First-principles data

monoclinic HfO2, complex formed by an oxygen monovacancy and a hafnium monovacancy, charge -3, spin 1/2, on the O site with 3 Hf at a mean 2.08 Å, about C1 symmetry, nucleus: O with 4 Hf at 2.10 to 2.27 Å, 2.1 Å from the atom with the most spin / HSE06 hybrid DFT / oxygen-17 hyperfine interaction tensor eigenvalue closest to zero: -4.69 MHz / ¹⁷O HFC principal value A_ii (second largest in magnitude): -4.89 MHz / ¹⁷O HFC principal value A_ii (greatest in magnitude): -10.1 MHz / core-polarization contribution to the ¹⁷O isotropic hyperfine coupling constant: 0.90 MHz
β-Ga2O3, gallium self-interstitial, charge +2, spin 1/2, about Cs symmetry, nucleus: O with 4 Ga at 1.90 to 2.17 Å, 2.93 Å from the atom with the most spin / HSE06 hybrid DFT (remark: this charge is never the stable one) / oxygen-17 hyperfine interaction tensor eigenvalue closest to zero: -67.6 MHz / ¹⁷O HFC principal value A_ii (second largest in magnitude): -67.6 MHz / ¹⁷O HFC principal value A_ii (greatest in magnitude): -97.3 MHz / core-polarization contribution to the ¹⁷O isotropic hyperfine coupling constant: 7.01 MHz
InGaZnO4 (space group P2/m), complex formed by a tin-for-gallium substitution and a nitrogen-for-oxygen substitution, Ga and Zn ordered in rows, charge +1, spin 1/2, on the O site with 2 Ga and 2 Zn at a mean 2.03 Å, about C1 symmetry, nucleus: O with 2 Ga at 1.88 to 2.23 Å and 2 Zn at 1.95 to 1.99 Å, 2.72 Å from the atom with the most spin / HSE06 hybrid DFT / oxygen-17 hyperfine interaction tensor eigenvalue closest to zero: -9.55 MHz / ¹⁷O HFC principal value A_ii (second largest in magnitude): -9.72 MHz / ¹⁷O HFC principal value A_ii (greatest in magnitude): -34.4 MHz / core-polarization contribution to the ¹⁷O isotropic hyperfine coupling constant: 6.61 MHz
wurtzite ZnO (space group P63mc), arsenic-for-oxygen substitution, charge +1, spin 1, about C1 symmetry, nucleus: O with 4 Zn at 1.92 to 1.99 Å, 3.31 Å from the atom with the most spin / HSE06 hybrid DFT / oxygen-17 hyperfine interaction tensor eigenvalue closest to zero: -3.62 MHz / ¹⁷O HFC principal value A_ii (second largest in magnitude): -3.77 MHz / ¹⁷O HFC principal value A_ii (greatest in magnitude): -16.0 MHz / core-polarization contribution to the ¹⁷O isotropic hyperfine coupling constant: 3.35 MHz
alpha-quartz SiO2, complex formed by an oxygen self-interstitial and a phosphorus-for-silicon substitution, charge 0, spin 1/2, about C2 symmetry, nucleus: O with 1 P at 1.57 Å, part of the defect and with the most spin / HSE06 hybrid DFT / oxygen-17 hyperfine interaction tensor eigenvalue closest to zero: 87.4 MHz / ¹⁷O HFC principal value A_ii (second largest in magnitude): 90.7 MHz / ¹⁷O HFC principal value A_ii (greatest in magnitude): -294 MHz / core-polarization contribution to the ¹⁷O isotropic hyperfine coupling constant: 109 MHz
sinoite (Si2N2O), oxygen monovacancy, charge +1, spin 1/2, about Cs symmetry, nucleus: O with 2 Si at 1.62 to 1.63 Å, 4.13 Å from the atom with the most spin, mean of 2 alike / HSE06 hybrid DFT (remark: this charge is never the stable one) / oxygen-17 hyperfine interaction tensor eigenvalue closest to zero: -0.92 MHz / ¹⁷O HFC principal value A_ii (second largest in magnitude): -0.98 MHz / ¹⁷O HFC principal value A_ii (greatest in magnitude): -2.56 MHz / core-polarization contribution to the ¹⁷O isotropic hyperfine coupling constant: 0.39 MHz
corundum (Al2O3), complex formed by an aluminum monovacancy and a silicon-for-aluminum substitution, charge +1, spin 3/2, about C3 symmetry, nucleus: O with 4 Al at 1.85 to 2.03 Å, 2.74 Å from the atom with the most spin, mean of 3 alike / HSE06 hybrid DFT (remark: the ground state is unsure) / oxygen-17 hyperfine interaction tensor eigenvalue closest to zero: 0.03 MHz / ¹⁷O HFC principal value A_ii (second largest in magnitude): 0.55 MHz / ¹⁷O HFC principal value A_ii (greatest in magnitude): -3.25 MHz / core-polarization contribution to the ¹⁷O isotropic hyperfine coupling constant: 0.99 MHz
m-ZrO2, copper-for-zirconium substitution, charge +1, spin 1, about C1 symmetry, nucleus: O with 3 Zr at 2.04 to 2.19 Å, 2.85 Å from the atom with the most spin / HSE06 hybrid DFT (remark: a lower, rearranged state exists) / oxygen-17 hyperfine interaction tensor eigenvalue closest to zero: 0.32 MHz / ¹⁷O HFC principal value A_ii (second largest in magnitude): -0.38 MHz / ¹⁷O HFC principal value A_ii (greatest in magnitude): -6.82 MHz / core-polarization contribution to the ¹⁷O isotropic hyperfine coupling constant: 1.83 MHz
hexagonal La2O3, oxygen monovacancy, charge +1, spin 1/2, on the O site with 6 La at a mean 2.73 Å, about D3d symmetry, nucleus: O with 4 La at 2.36 to 2.48 Å, 2.36 Å from the atom with the most spin, mean of 6 alike / HSE06 hybrid DFT / oxygen-17 hyperfine interaction tensor eigenvalue closest to zero: -1.55 MHz / ¹⁷O HFC principal value A_ii (second largest in magnitude): -1.57 MHz / ¹⁷O HFC principal value A_ii (greatest in magnitude): -4.37 MHz / core-polarization contribution to the ¹⁷O isotropic hyperfine coupling constant: 0.44 MHz
bixbyite In2O3 (space group Ia-3), Ca on In's site, charge +1, spin 1, on the In site with 6 O at a mean 2.18 Å, about Ci symmetry, nucleus: O with 2 In at 2.15 to 2.23 Å and 1 Ca at 2.37 Å, with the most spin, mean of 2 alike / HSE06 hybrid DFT (remark: a lower, rearranged state exists) / oxygen-17 hyperfine interaction tensor eigenvalue closest to zero: 36.5 MHz / ¹⁷O HFC principal value A_ii (second largest in magnitude): 37.5 MHz / ¹⁷O HFC principal value A_ii (greatest in magnitude): -134 MHz / core-polarization contribution to the ¹⁷O isotropic hyperfine coupling constant: 48.9 MHz
anatase (TiO2), magnesium-for-titanium substitution, charge -1, spin 1/2, about C2v symmetry, nucleus: O with 2 Ti at 2.07 Å and 1 Mg at 2.18 Å, with the most spin / HSE06 hybrid DFT (remark: this charge is never the stable one) / oxygen-17 hyperfine interaction tensor eigenvalue closest to zero: 80.6 MHz / ¹⁷O HFC principal value A_ii (second largest in magnitude): 82.5 MHz / ¹⁷O HFC principal value A_ii (greatest in magnitude): -310 MHz / core-polarization contribution to the ¹⁷O isotropic hyperfine coupling constant: 112 MHz
rock-salt MgO, oxygen monovacancy, charge +1, spin 1/2, about Oh symmetry, nucleus: O with 6 Mg at 2.08 to 2.14 Å, 2.08 Å from the atom with the most spin, mean of 12 alike / HSE06 hybrid DFT / oxygen-17 hyperfine interaction tensor eigenvalue closest to zero: -11.0 MHz / ¹⁷O HFC principal value A_ii (second largest in magnitude): -11.0 MHz / ¹⁷O HFC principal value A_ii (greatest in magnitude): -19.7 MHz / core-polarization contribution to the ¹⁷O isotropic hyperfine coupling constant: 2.07 MHz
cubic diamond (C), substitutional oxygen dopant, charge -1, spin 1/2, about Cs symmetry, nucleus: O with 2 C at 1.39 Å, part of the defect, 2.03 Å from the atom with the most spin / HSE06 hybrid DFT / oxygen-17 hyperfine interaction tensor eigenvalue closest to zero: -16.4 MHz / ¹⁷O HFC principal value A_ii (second largest in magnitude): -24.7 MHz / ¹⁷O HFC principal value A_ii (greatest in magnitude): -64.0 MHz / core-polarization contribution to the ¹⁷O isotropic hyperfine coupling constant: 14.7 MHz
rutile GeO2 (space group P42/mnm), copper-for-germanium substitution, charge -1, spin 1, about D2h symmetry, nucleus: O with 2 Ge at 1.84 to 1.86 Å and 1 Cu at 1.94 Å, 1.94 Å from the atom with the most spin, mean of 4 alike / HSE06 hybrid DFT / oxygen-17 hyperfine interaction tensor eigenvalue closest to zero: -20.8 MHz / ¹⁷O HFC principal value A_ii (second largest in magnitude): -21.2 MHz / ¹⁷O HFC principal value A_ii (greatest in magnitude): -58.3 MHz / core-polarization contribution to the ¹⁷O isotropic hyperfine coupling constant: 9.51 MHz